Calculated properties

An inhibitor layer of 1-hexene (bound by BuCHCH2 → C6H11* + ½ H2) on clean (100)-oriented TiN surface (1.78 nm² supercell) was studied in r2SCAN+rVV10 (remark: this method missed its lab check on layers' densities and losses; its electronic state is in doubt; the full layer is unfavourable at 200 °C and 100 Pa; this layer may not form), where its saturated surface coverage, with filling stopped when sites run out or the energy gain per further molecule is more than 0.5 eV below that of the first equals 3.4 molecules per nm².
An inhibitor layer of ethanol (bound by EtOH + OH* → C2H5O* + H2O) on wz-CoO(0001) with 5.7 bridging OH nm⁻², as a model of the native oxide on cobalt (1.40 nm² supercell) was studied in HSE06-D3(BJ)//r2SCAN+rVV10 (remark: r2SCAN+rVV10 missed its lab check on layers' densities and losses), where its saturated surface coverage, with filling stopped when sites run out or the energy gain per further molecule is more than 0.9 eV below that of the first equals 5.7 molecules per nm².